Calculated properties

When PbMg₃Cd₄Zn₈Se₁₆ (P-4m2, #115) is calculated with HSEsol, the average volume per atom is 25.2 A^3/atom.